1. Li₅Tl₂ (No. 166): r2SCAN+D3(BJ) electronic density of states near the Fermi level (within about 0.4 eV) 0.331 states/eV per atom
2. AgAlSiTe₃Se (No. 1): r²SCAN (remark: doubtful) direction-averaged hole mass m_h (harmonic mean) 1.129 m0